[r²SCAN] Ca3RhC4 in #12: ⟨V_Bader⟩(Ca) = 13.4 Å3, ⟨V_Bader⟩(Rh) = 23.8 Å3, ⟨V_Bader⟩(C) = 16.1 Å3
[r²SCAN] Rh2Cm2O7 in #227: ε″ (interband, 0.5 eV) = 22, ε″ (interband, 0.75 eV) = 11, ε″ (interband, 1 eV) = 5.0, ε″ (interband, 1.25 eV) = 2.9, ε″ (interband, 1.5 eV) = 2.1, ε″ (interband, 2 eV) = 0.71
[r2SCAN+U shifted to the HSE06 gap] FeSe3O9 in #9: theoretical absorption onset relative to the band gap = 0.03 eV, absorption threshold for vertical transitions at α = 10 μm⁻¹ = 3.76 eV, coefficient of direct absorption for 589 nm light = 0.00 per μm, ideal PCE at 0.5 μm absorber thickness (direct transitions only) = 12.4 %
[r²SCAN] Sc4Ir3Pt in #166: Fermi-level DOS projected onto Sc 3d orbitals (per eV per Sc atom) = 0.28, Fermi-level DOS projected onto Ir 5d orbitals (per eV per Ir atom) = 0.56, Fermi-level DOS projected onto Pt 5d orbitals (per eV per Pt atom) = 0.53